Computed values

* zirconium tantalum tungsten carbide (Zr2Ta2WC5) in C2/m, No. 12, Ti dopant on a Zr site, 1-in-6 replacement: rev-vdW-DF2 (remark: doubtful: it includes the strain energy of another functional's geometry) substitution energy 0.22 eV
* B-Nb2O5 in C2/c, Y substituting for Nb, 1 in 8: DFT (r2SCAN) substitution energy 3.20 eV
* germanium(IV) sulfide in I-42d, No. 122, C dopant on a Ge site, 1-in-10 replacement: SOGGA (remark: doubtful: it includes the strain energy of another functional's geometry) substitution energy 2.68 eV
* ZrAgZn2 in P4/mmm, Al substituting for Zn, 1 in 16: DFT (PBEsol) substitution energy -0.34 eV
* iridium monoboride in P63/mmc, No. 194, O dopant on a B site, 1-in-16 replacement: DFT (r2SCAN) substitution energy 1.68 eV
* Ti4Co3 intermetallic in R-3, No. 148, Nb dopant on a Ti site (next to 7 Co and 7 Ti), 1-in-16 replacement: DFT (r2SCAN) (remark: doubtful: the cells may be in different spin or electronic states, so their differences needn't come from the stated change) substitution energy 0.36 eV
* PdAsO4 in I41md, No. 109, Pb dopant on an As site, 1-in-6 replacement: r²SCAN+SOC (remark: doubtful: it includes the strain energy of another functional's geometry) substitution energy 1.02 eV
* 4H-NbSe2 in P-6m2, Zr substituting for Nb (site 3 of 3), 1 in 12: HSE06+D3(BJ) (remark: doubtful: it includes the strain energy of another functional's geometry) substitution energy -0.81 eV
* InGa3Te3Se in P3m1, No. 156, As dopant on a Se site, 1-in-4 replacement: SevenNet-0+D3(BJ) (machine-learned potential) substitution energy 1.20 eV
* Ti6N in C2/m, Hf substituting for Ti, 1 in 24: DFT (r2SCAN) substitution energy 0.21 eV
* NiAs-type scandium monotelluride, Cd dopant on a Sc site, 1-in-24 replacement: r²SCAN+rVV10 substitution energy 2.04 eV
* V4InC2As in P-6m2, No. 187, Ti dopant on a vanadium site (site 2 of 2), 1-in-16 replacement: SevenNet-0 (machine-learned potential) substitution energy -0.82 eV
* Y2IrNi intermetallic in Fm-3m, No. 225, Zr dopant on an Y site, 1-in-16 replacement: PET-OMAD-S (machine-learned potential) substitution energy -0.11 eV
* AlNbCN in P3m1, Mo substituting for Nb (next to 1 C and 4 N), 1 in 12: r²SCAN+rVV10 substitution energy 1.33 eV
* barium tantalum oxide (Ba2Ta2O7) in Cmcm, No. 63, Cs dopant on a Ba site (12-fold site), 1-in-8 replacement: DFT (PBEsol) substitution energy 5.54 eV
* Sn3PtS7Se in Cm, No. 8, In dopant on a Sn site (next to 6 S), 1-in-6 replacement: DFT (r2SCAN) substitution energy 0.62 eV
* ZnGa2O4 in Imma, Al substituting for Zn, 1 in 4: hybrid DFT (HSE06) substitution energy -2.08 eV
* BaSr2Zn intermetallic in C2/m, No. 12, In dopant on a Zn site, 1-in-8 replacement: PET-OMat-S (machine-learned potential) substitution energy -0.51 eV
* In2SeS in P63mc, No. 186, Sn dopant on an In site (site 1 of 4), 1-in-24 replacement: HSE06+D3(BJ) (remark: doubtful: it includes the strain energy of another functional's geometry) substitution energy 1.60 eV
* sodium thiocarbonate in C2/c, No. 15, Mg dopant on a Na site, 1-in-12 replacement: r²SCAN+D3(BJ)-ATM substitution energy 0.43 eV
* Fe6B2Si in Immm, Mn substituting for Fe (10-fold site), 1 in 24: SOGGA (remark: doubtful: it includes the strain energy of another functional's geometry) substitution energy 0.20 eV
* La2CuO4 in Cmce, Cl substituting for O (6-fold site), 1 in 16: hybrid DFT (HSE06) (remark: doubtful: it includes the strain energy of another functional's geometry) substitution energy 2.36 eV
* Ca2Zn3In intermetallic in Cm, No. 8, Hg dopant on an In site, 1-in-4 replacement: BEEF-vdW (remark: doubtful: it includes the strain energy of another functional's geometry) substitution energy 0.19 eV
* Pb5Sn2Se2Te5 in Cm, No. 8, Li dopant on a Pb site (site 2 of 5), 1-in-15 replacement: optB88-vdW (remark: doubtful: it includes the strain energy of another functional's geometry) substitution energy -0.30 eV
* InGa4NAs4 in R3m, No. 160, Al dopant on a Ga site (site 1 of 4), 1-in-16 replacement: PET-OMat-S (machine-learned potential) substitution energy -0.30 eV
* Sc4SiAsS2 in P2/m, Al substituting for Si, 1 in 4: DFT (PBEsol) substitution energy 1.61 eV
* In3Al5PAs7 in Cm, No. 8, Ge dopant on an Al site (site 2 of 5), 1-in-15 replacement: BLYP+D3 (remark: doubtful: it includes the strain energy of another functional's geometry) substitution energy 1.85 eV
* calcium magnesium copper arsenide (Ca3Mg2Cu2As4) in P-3m1, No. 164, Sc dopant on a Ca site (9-fold site), 1-in-9 replacement: DFT (PBEsol) substitution energy 0.91 eV
* MgLaSn2 intermetallic in I-42m, No. 121, Zn dopant on a Mg site, 1-in-8 replacement: hybrid DFT (HSE06) substitution energy 0.55 eV
* Y5InGa2 intermetallic in Fmmm, No. 69, Tl dopant on an In site, 1-in-4 replacement: PET-OMAD-S (machine-learned potential) substitution energy 0.12 eV
* Al4PAs3 in Pmn21, No. 31, Zn dopant on an Al site (site 3 of 4), 1-in-16 replacement: hybrid DFT (HSE06) (remark: doubtful: it includes the strain energy of another functional's geometry) substitution energy 1.81 eV
* Si7CGe6 in R3, No. 146, B dopant on a Si site (site 3 of 3), 1-in-14 replacement: DFT (r2SCAN) substitution energy 0.86 eV